First-principles data

Calculations on Cs2RbI3Br6 (space group No. 12) with r2SCAN meta-GGA yield an energy of mixing from CsIBr2 and RbIBr2 in the R-3m structure of 0.380 meV/atom.

Calculations on the RhPdO2 delafossite (10-10) surface (3.5 Å thick film) with MS-PBEl yield a work function of 5.12 eV.

With DFT (PBEsol), we obtain for HgZn4S3Te2 (space group No. 8) (remark: without LO-TO splitting) a highest zone-center phonon frequency of 319 cm⁻¹.

With r2SCAN+SOC, we obtain for the CsF2 (001) surface (space group No. 139) (10.7 Å thick film) a work function of 7.15 eV.